DFT results

PET-MAD scaled to r²SCAN, in a cluster expansion on structures that the potential relaxed and DFT didn't gives galenobismutite (PbBi$_{2}$S$_{4}$) (pair: Bi Pb) a critical temperature for disordering from a machine-learned interatomic potential's cluster expansion, scaled to density functional theory of 930 K, an antisite fraction at 1000 K (MLIP cluster expansion scaled to DFT) of 29.2 % and an ordering energy ΔE$_{ord}$ (CE of a machine-learned interatomic potential, with scaling to DFT) of 23 meV atom⁻¹.